With PET-OMat-S (machine-learned potential), we obtain for ordered CdS0.5Se0.5 [P-4m2, #115] (+3% biaxial strain in the (001) plane) a lowest zone-centre optic mode frequency (negative when imaginary) of 50.99 cm⁻¹. Calculations on Si5C4Ge [Cm] with PET-OMAD-S (machine-learned potential) (remark: without LO-TO splitting) yield a highest-frequency Γ mode without LO–TO splitting of 806 cm⁻¹. With DFT-PBE, we obtain for Fe5Ni [P-6m2, #187] (on the lattice of Ru5Ni) a mean density of states in a window of roughly ±0.2 eV centred on E_F of 1.471 states/eV per atom, a DOS spin polarization near E_F of -77.23 %, a largest local magnetic moment (spin contribution) of 2.748 μB, an isotropically averaged Drude plasma energy of 5.424 eV, an unscreened plasma energy in the basal plane of 5.554 eV and a free-carrier plasma energy in the c direction of 5.155 eV. With rSCAN, we obtain for HfCrSb2 [P-3m1, #164] (+1% biaxial strain in the (0001) plane) a mean density of states in a window of roughly ±0.4 eV centred on E_F of 0.510 states/eV per atom and a largest local magnetic moment (spin contribution) of 3.260 μB. With DFT-PBE, we obtain for rock salt TiN [Fm-3m, #225] (+2% biaxial strain in the (001) plane, other dimensions held) a mean distance to the closest neighbouring atom of 2.126 angstrom, a minimum distance from N to its nearest neighbors of 2.126 angstrom and a longest N–neighbour distance in the first coordination sphere of 2.168 angstrom. Calculations on zinc blende ZnTe with DFT (r2SCAN) yield a calculated E_g (direct) of 1.862 eV. Measurements on it find a band gap of 2.3 eV (300 K). With DFT-PBE, we obtain for Ir3Te5Se [Cm] a volume of 23.8 Å³/atom. Calculations on PbCaF4 [R-3m] with DFT-PBEsol yield a lowest zone-centre optic mode frequency (negative when imaginary) of 86.22 cm⁻¹, a mean high-frequency relative permittivity of 2.895, a mean long-wavelength refractive index of 1.701 and a birefringence (n_e − n_o) of -0.006.